{"formula": "willemite-type Zn2GeO4", "xc": "r²SCAN+rVV10", "net magnetization [μB/atom]": 0.00}
{"formula": "Y3Si2", "sg": "R-3", "case": "compare: mixture", "xc": "LDA", "volume in the local-density approximation [Å^3/atom]": 23.02, "LDA-calculated formation enthalpy ΔH_f at 0 K [eV per atom]": -0.736}
{"formula": "BiGeTaO6", "sg": "P312", "xc": "r2SCAN", "net magnetization [μB/atom]": 0.00}
{"formula": "ScCoLa2O6", "sg": "P2_1/c", "xc": "r2SCAN", "enthalpy of formation [eV per atom]": -3.20}
{"formula": "V17Ca3O20", "sg": "R-3m", "xc": "r²SCAN+U", "highest magnetic moment on any atom [Bohr magnetons]": 2.23, "net magnetization [T]": 0.00, "magnetic energy difference ΔE = E_other − E_FM (lowest-energy other order) [meV per magnetic atom]": -270}
{"formula": "Si4CS6", "sg": "F-43m", "xc": "r²SCAN+rVV10", "volume per atom [Å^3/atom]": 19.2}
{"formula": "Y7NaC4", "sg": "P-6m2", "case": "spin-paired calculation", "xc": "r2SCAN", "mass density [g cm⁻³]": 4.08, "cohesion energy [eV per atom]": 5.36, "D(E_F) [per eV per atom]": 0.392}
{"formula": "Nb2TaO6", "sg": "P-42_1m", "xc": "r2SCAN", "G [GPa]": 92, "Young's modulus [GPa]": 246}
{"formula": "MgCa3S4", "sg": "Pm-3m", "case": "(210) surface plane", "xc": "r²SCAN+rVV10", "surface formation energy [J m⁻²]": 0.83}
{"formula": "Y2Ge3Te6", "sg": "C2/m", "xc": "r²SCAN+rVV10", "enthalpy of formation [eV per atom]": -0.72}
{"formula": "TaCu2AgTe2S2", "sg": "P222", "xc": "DD-r²SCANH with spin-orbit coupling", "difference between the lowest direct and fundamental band gaps (E_dir − E_g) in DD-r2SCANH [eV]": 0.28}
{"formula": "Ba2RhTaO6", "sg": "Fm-3m", "xc": "r2SCAN", "calculated minimum direct energy gap [eV]": 1.53}
{"formula": "CaBaSiO4", "sg": "P2_12_12_1", "xc": "r2SCAN", "mass density [g cm⁻³]": 4.59, "energy above the convex hull of competing phases [meV atom⁻¹]": 21, "cohesion energy [eV per atom]": 6.16}
{"formula": "NiCo5Ta2", "sg": "Amm2", "xc": "r2SCAN", "calculated electronic band gap [eV]": 0.00}
{"formula": "MoVTiN3", "sg": "P-62c", "case": "(11-22) surface plane", "xc": "r2SCAN", "surface formation energy [J m⁻²]": 3.04}
{"formula": "Zr4PbO2", "sg": "P63/mmc", "xc": "r2SCAN", "net magnetization [μB/atom]": 0.00}